Simulation summary

1. ordered Sn1.5Ge1.5N4 (R-3m, rhombohedral), under biaxial strain of +0.75% in the (0001) plane: DFT (PBEsol) energy relative to the unstrained cell 1.727 meV/atom, mean in-plane stress, positive in tension 3.373 GPa
2. Ge2SiN4 (Cc, monoclinic), under biaxial strain of -0.75% in the (001) plane: DFT (PBEsol) (remark: doubtful) energy relative to the unstrained cell 1.802 meV/atom
3. Co15Al4 (P4/mmm, tetragonal), under biaxial strain of -2% in the (001) plane: SevenNet-l3i5 (machine-learned potential) energy relative to the unstrained cell 3.761 meV/atom, mean in-plane stress, positive in tension -2.778 GPa
4. Ga4AlAsPSb3 (Cm), -1.5% uniaxial strain along [001]: PET-MAD-S 1.6+D3(BJ) (machine-learned potential) energy relative to the unstrained cell 2.091 meV/atom, uniaxial stress, positive in tension -1.741 GPa
5. Hf2WTiO8 (C2/m, monoclinic), under biaxial strain of -0.8% in the (010) plane: DFT (PBE) energy relative to the unstrained cell 1.917 meV/atom, mean in-plane stress, positive in tension -2.758 GPa
6. ordered Ga0.75Al0.25As (Pmm2, orthorhombic), under uniaxial strain of +3% in the [100] direction, other dimensions fixed: GFN1-xTB (tight binding) energy relative to the unstrained cell 5.782 meV/atom, uniaxial stress, positive in tension 2.647 GPa
7. Sc2InHf2N5 (R-3m), +2% uniaxial strain along [11-20]: LAK energy relative to the unstrained cell 4.770 meV/atom, uniaxial stress, positive in tension 6.105 GPa
8. ordered SnS1.75Se0.25 (Cm, monoclinic), uniaxial strain ∥ [001]: +1%: PET-OMat-S+D3(BJ) (machine-learned potential) energy relative to the unstrained cell 0.717 meV/atom, uniaxial stress, positive in tension 1.020 GPa